r2SCAN+rVV10 gives In2SiSe4 in I222 a density of 4.73 g/cm³, an energy above competing phases of 99 meV/atom and a cohesive energy of 3.52 eV/atom.
r2SCAN predicts that Sr14O30 in P-1 has a density of 4.34 g/cm³, an energy above competing phases of 30 meV/atom and a cohesive energy of 4.48 eV/atom.
r2SCAN+U+rVV10 gives BaMn2O4 in P21/m a largest atomic moment of 3.34 μB, a magnetisation of 0.00 T and a lead of parallel spins over the best other order of -62 meV per magnetic atom.
r2SCAN+U+rVV10 predicts that Mn2Ca2AsCl5 in P-3m1 has a net magnetic moment of 0.00 μB per atom.
HSE06 predicts that AgCs2Cl4 in P4/mmm has a calculated band gap of 1.73 eV.
r2SCAN predicts that MgBiO2Br in P21/m has a formation energy of -1.85 eV per atom.
r2SCAN+rVV10 gives Rh2FeO5H in P-3m1 a calculated least direct gap of 0.32 eV.
r2SCAN gives NbScSr2O6 in I4/m a formation energy of -3.42 eV per atom.
r2SCAN predicts that MoLiS2 in P-1 has a net magnetic moment of 0.00 μB per atom.
HSE06 predicts that Lu2B4O12C2 in P-1 has a calculated band gap of 5.03 eV.
a study of an altermagnet's splitting in HSE06 (with r2SCAN+U's k-mesh correction) gives Co2FeSb3O12 in P21212 (remark: from a coarse k-mesh) a mean altermagnetic splitting in HSE06 of 0.022 eV.
r2SCAN predicts that VO2 in P4/nmm has a formation energy of -2.50 eV per atom. Experimentally, VO2 (monoclinic, P21/c) has a formation enthalpy of -718 kJ/mol (298 K).